Calculated properties

monoclinic ZnHPTeO6 (space group P21) | vdW-DF-cx | density 4.56 g/cm³ | energy above competing phases 35 meV/atom